Computed values

## low-density a-InGaZnO4 (ρ = 5.24 g/cm³), O atom (bonded to 1 In, 1 Ga and 2 Zn; 3.45 Å from the defect) at an O vacancy (charge 0; the missing O was bonded to 1 Ga and 3 Zn; nearest metals Ga at 1.6 Å, Zn at 1.7 Å, Zn at 2.5 Å, Zn at 2.6 Å and Zn at 3.7 Å)
HSE06 on r²SCAN geometries results
remark: such values missed their lab check; a learned potential made the glass
quadrupole coupling C_Q of ¹⁷O: -2.17 MHz